Calculated properties

Within r2SCAN, ordered Sr₀.₅Ca₀.₅O (P4/mmm) is found to have a theoretical lowest direct bandgap of 3.859 eV.
ordered Cd₀.₂Hg₀.₄Zn₀.₄S (I-4m2) (same cell size and shape as CdHg₂Zn₂Se₅) was studied in r2SCAN, where its theoretical lowest direct bandgap equals 0.654 eV.